At the PBEsol level, an ordered alloy with niobium at a site fraction x = 1/16 on the molybdenum sublattice of Mo in Im-3m, cubic (neutral Mo15Nb cell of symmetry Pm-3m, in tension along [100], other stresses relaxed) shows a true stress in tension at 1% strain of 3.86 GPa, a true stress in tension at 2.5% strain of 9.17 GPa, a true stress in tension at 5% strain of 17.0 GPa, a true stress in tension at 7.5% strain of 23.7 GPa, a true stress in tension at 10% strain of 28.3 GPa and a true stress in tension at 11.2% strain of 29.5 GPa.
At the PBEsol level, the band of the bend of OH bonded to two Al and Zn (the 3rd highest in wavenumber of 3 such; 2 modes per cell) at the reacting site after the step O-SiMe3* + ZnEt2 → O-ZnEt* + SiMe3Et (earlier: SiMe3(NMe2) binds at O-H and loses NMe2 as HNMe2) on hydroxylated alpha-Al2O3 (0001) carrying 15.3 × 10¹⁴ bridging OH/cm² (1.4 nm² cell) (remark: not checked against measurements; another conformer than in r2SCAN+rVV10; the product may have lower forms; rough, from few k-points) shows a total in-plane IR intensity per cell (both components added) of 480 km/mol.
According to r²SCAN+rVV10, the band of the antisymmetric deformation of CH3 bonded to N (the lower in wavenumber of 2 such; 2 modes per cell) at the reacting site after the step Si-H* + Hf(NEtMe)4 → Si-Hf(NEtMe)3* + HNEtMe on H-terminated Si0.5Ge0.5(100)-(2×1) (one H per dimer atom) (1.2 nm² cell) (remark: one random arrangement of the alloy; the product may have lower forms) has a lowest harmonic normal-mode frequency within the band of 1421 cm-1 and an upper end of the band's harmonic frequency range of 1444 cm-1.
According to HSE06, an O vacancy with added H near the interface of monoclinic HfO2(001) on amorphous SiO2 (2.5 Å into the monoclinic HfO2 from interface 1) (remark: one site in one model; includes a wider rearrangement of the stack; not checked against measurements) has a binding energy (positive if bound) relative to interstitial H 4.7 Å into the monoclinic HfO2 (Fermi level at the CBM of monoclinic HfO2) of 0.36 eV.
According to harmonic transition-state theory on r²SCAN+rVV10//rev-vdW-DF2, the reaction HfCp2NCl* → HfCp2Cl* + N* on Hf/N-terminated HfN(100) (remark: the same calculation in rev-vdW-DF2 missed its lab check on barriers; only an estimate, as no saddle converged) has a log10 of the rate constant of the forward reaction in s⁻¹ at 200 °C of -15.6, a log10 of the rate constant of the forward reaction in s⁻¹ at 300 °C of -11.0, a log10 of the rate constant of the forward reaction in s⁻¹ at 400 °C of -7.7 and a base-10 logarithm of the per-site reverse rate constant in s⁻¹ at 300 °C and unit coverages of 2.6.
At the CCSD(T)//ωB97X-D3(BJ) level, the gas-phase dissociative electron attachment e⁻ + SbH2(OSiMe3) → SbH(OSiMe3) + H⁻ (remark: not checked against measurements) shows a thermochemical reaction threshold ΔE(0 K) of 1.99 eV.
According to collision-limit rate theory on ωB97M-V//ωB97X-D3(BJ), the gas-phase oxidative addition CoCp(CO) + GeH4 → CoH(GeH3)Cp(CO) (remark: this method missed its lab check on rates; no saddle was found, and the real rate may be far lower; needs a change of spin, so may be far slower; may be far slower at low pressure) has an upper bound on log10(k∞/cm³ molecule⁻¹ s⁻¹) on the singlet surface at 100 °C of -9.5, an upper bound on log10(k∞/cm³ molecule⁻¹ s⁻¹) on the singlet surface at 200 °C of -9.5, an upper bound on log10(k∞/cm³ molecule⁻¹ s⁻¹) on the singlet surface at 300 °C of -9.5 and an upper bound on log10(k∞/cm³ molecule⁻¹ s⁻¹) on the singlet surface at 400 °C of -9.7.
At the binary-encounter-Bethe (BEB) theory on G0W0 levels//ωB97X-D3(BJ) level, gaseous CoI2 (name: cobalt diiodide) (remark: not checked against measurements) shows an electron-impact ionization rate constant (Maxwellian EEDF, Te = 2 eV) of 6.5e-16 m³/s, an electron-impact ionization rate constant (Maxwellian EEDF, Te = 3 eV) of 4.9e-15 m³/s, an electron-impact ionization rate constant (Maxwellian EEDF, Te = 5 eV) of 2.8e-14 m³/s and an electron-impact ionization rate constant (Maxwellian EEDF, Te = 10 eV) of 1.2e-13 m³/s.
At the r²SCAN+rVV10 level, one He atom in a-La2Si2O7 (at one cell's bottleneck, in a ring of 3 La, 1 Si and 4 O atoms, centred 1.87 Å from the nearest atom of the undisturbed glass, closest contact He to O 2.09 Å, at the transition state) (remark: a learned potential made the glass) shows a highest harmonic frequency of the guest (host atoms fixed) of 680 cm-1 and a 2nd highest harmonic normal-mode frequency of the gas species with the glass network fixed of 570 cm-1.
According to ωB97X-D3(BJ), the gas-phase ligand exchange SiH2I2 + Al(N(CH3)2)3 → SiH2IN(CH3)2 + Al(N(CH3)2)2I has a newly formed Si–N bond distance in product 1 of 1.70 Å, a Si-N Mayer BO (bond formed, product 1) of 1.20, a first product's Hirshfeld charge on silicon of 0.32 e, a new Al–I bond length in the second product of 2.46 Å, an Al-I Mayer BO (bond formed, product 2) of 1.13 and an Al Hirshfeld charge (product 2) of 0.52 e.
At the PBEsol on HSE06 geometries level, a Cr–Au defect pair (Cr_{i}–Au_{Si}) in Si (charge 0, spin 3/2, about C3v symmetry, nucleus: Cr with 9 Si at 2.51 to 2.75 Å and 1 Au at 2.61 Å, part of the defect and with the most spin) (remark: not checked against measurements; may be spin-contaminated; sensitive to the k-mesh) shows an eQV_zz/h at the ⁵³Cr nucleus of 7.62 MHz.
According to r²SCAN-D4//ωB97X-D3(BJ), the reactant complex of the gas-phase ligand exchange Pt(CH3)2(cod) + Al(CH3)2Cl → Pt(CH3)(cod)Cl + Al(CH3)3 (singlet; cod: 1,5-cyclooctadiene) (remark: not checked against measurements) has a H − H(separated reactants) at 298 K of -59.5 kJ mol⁻¹.
At the PBEsol on HSE06 geometries level, a Ti–C defect pair (TiHf–CO) in o-HfO2 in Pca2_1, orthorhombic (charge -1, spin 1/2, on the O site with 3 Hf at a mean 2.10 Å, about C1 symmetry, nucleus: O with 3 Hf at 2.08 to 2.18 Å and 1 Ti at 2.38 Å, 2.79 Å from the atom with the most spin) (remark: this charge is never the stable one; the electron may be partly the host's own) shows a ¹⁷O Fermi contact term of -15.9 MHz, a ¹⁷O anisotropic hfi parameter (A∥ − a)/2 of -4.60 MHz, a ¹⁷O NQCC of -1.55 MHz and a Voronoi spin population of the atom of 0.034 electrons.
According to binary-encounter-Bethe (BEB) theory on G0W0 levels//ωB97X-D3(BJ), gaseous (CH2SiH3)2 (name: 1,4-disilabutane) (remark: not checked against measurements) has an electron ionization (EI) cross-section peak energy of 64 eV.
At the rev-vdW-DF2 level, the reaction Mo(C6H6)* → Mo(cyclo[CCHCHCHCHCH])* + H* on Si-terminated Mo3Si(110) precovered with 17.7 Si per nm² (1.35 nm² cell) (remark: the barrier may be far too high, as the path may not begin at the reactant's lowest pose; the surface itself rearranges; the search may have missed a lower arrangement of the layer; the barrier may be too low, as DFT didn't follow the whole path) shows a C-H bond length in the transition state (breaking bond) of 1.55 Å, an absolute value of the transition-state imaginary frequency, frozen slab of 774 cm-1, a net Bader charge of the adsorbate at the transition state of 0.00 e and a ZPE(TS) − ZPE(reactant state) of -0.18 eV.
According to PBEsol ΔSCF on r²SCAN+rVV10 geometries, a C atom (in C11H20O2; bonded to 2 C and O) of reacted 2,2,6,6-tetramethyl-3,5-heptanedione (enol) (turned into C12H23O2 (with CH3 from the slab, on Si)) on amorphous SiO2 with 2.1 OSiMe3 and 2.1 OH per nm² (coverage 0.69 per nm²) (remark: not checked against measurements; one small patch, and a learned potential made the glass; the surface is metastable, as it has a lower form; other products may be lower) has a core-level C 1s binding-energy shift (relative to C bonded to O and 2 C in gaseous Hthd, 1.32, 1.37 and 1.51 Å from its heavy neighbours) of -1.68 eV.
At the r²SCAN on HSE06 geometries level, Mn on Ga's site next to Si on Ga's site in wurtzite GaN in P63mc (charge +1, spin 2, about Cs symmetry, nucleus: Ga with 4 N at 1.94 to 1.96 Å, 3.16 Å from the atom with the most spin, mean of 2 alike) shows a ⁶⁹Ga nuclear quadrupole coupling eQV_zz/h of 3.33 MHz and a Voronoi spin population of the atom of 0.011 electrons.
At the ωB97M-V//r²SCAN+rVV10 level, the etch step (*Br)2(*PH)GaBr → the surface without it + GaBr3(g) (GaBr3 leaving; once the site has reacted with 3 HBr) on bare GaP(110) (1.25 nm² cell) (remark: not checked against measurements) shows an E_rxn to the isolated products of 1.51 eV.
According to PBEsol on r²SCAN geometries, Mo impurity in Al in Fm-3m, cubic (remark: the same calculation in r2SCAN missed its lab check on differences between solutes) has an equilibrium vacancy-mechanism diffusion activation energy Q, measured from its lowest-energy site of 2.96 eV.
According to r²SCAN+rVV10 on r²SCAN geometries, an extra Ta atom in fluorosilicate glass (SiOF) with 7% F (Fermi level at mid-gap) (remark: not checked against measurements; the glass is a bond-switching model; no lower charge was tried) has a thermodynamically stable charge state of 0.00 e.
According to PBEsol ΔSCF on HSE06 geometries, an O atom (bonded to 2 Si at 1.62 to 1.64 Å with an angle of 138°; 2.5 Å from the defect's centre; 0.8 Å into the Si0.5Ge0.5 from the interface) at interstitial H (charge -1; 1.0 Å into the amorphous SiO2 from the interface) in a stack of SiO2/Si0.5Ge0.5(001) strained to Si (remark: atoms' shifts narrowly missed their lab check; one small model of the interface; the alloy is an ordered stand-in; includes a wider rearrangement of the stack; atoms move off their sites; includes this model's interface dipole) has a ΔBE(O 1s) vs. the interior mean of defect-free amorphous SiO2 of -1.85 eV, an O 1s binding energy shift due to initial-state effects, relative to the line averaged over the interior of the amorphous SiO2 before the defect is introduced of -0.50 eV and a final-state contribution to the O 1s core-level shift relative to the mean line inside defect-free amorphous SiO2 of -1.35 eV.
According to r²SCAN, a Ga atom (bonded to 4 O at 1.78 to 1.87 Å) in amorphous In-Ga oxide (In:Ga = 2:1) (defect-free, quenched sample 8) (remark: such values missed their lab check; a learned potential made the glass; the sign means little, as η is near 1) has a C_Q(⁷¹Ga) of 14.9 MHz and an electric field gradient asymmetry parameter of 0.97.
According to r²SCAN, InGaZnO4 (space group R3m) with 6.25% La substitution on the Zn sublattice (7.7×10²⁰ cm⁻³) (crystal with Ga and Zn in separate layers, periodic array of neutral dopants, at the undoped r2SCAN lattice, no spin-orbit coupling) (remark: the same calculation in HSE06 missed its lab check) has a Fermi level position above the VBM of 2.824 eV, an optical band gap widening of 1.083 eV, an optical effective mass of electrons m*_opt of 0.396 m_0 and an unscreened plasma energy ħω_p of 1.63 eV.
At the PBEsol on r²SCAN geometries level, interstitial Pd (Pd_{i}) in ZrC in Fm-3m, cubic (remark: not checked against measurements; it pushes an atom of C off its site) shows a solution energy of Pd relative to bulk Pd of 5.74 eV.